First-principles data

| Compound | Case | Method | Remark | Core-level Mo 3d5/2 binding energy (from the Fermi level, calibrated to one measured line) [eV] | Core-level Mo 3d5/2 binding-energy shift (relative to the substrate's own line) [eV] |
|---|---|---|---|---|---|
| pristine Mo(110) | surface Mo atom (bonded to 10 Mo, and to S of the adsorbate; level with the adsorbate-free surface's top heavy atom; one of 2 alike) beside intact adsorbed PhSH, surface coverage 0.89 nm⁻² | PBEsol ΔSCF on r2SCAN+rVV10 geometries | its lab check passed, but had no case like this; at best metastable, as a reacted form is lower | 227.67 | -0.23 |